## Mg substituting for Ni at the Σ3 (111)[1-10] symmetric tilt grain boundary in CsCl-type NiAl, one solute atom per 0.57 nm²
RPBE results
remark: not checked against measurements
min E_seg vs. substitutional solute in bulk NiAl (E_seg < 0: segregation favored): -0.33 eV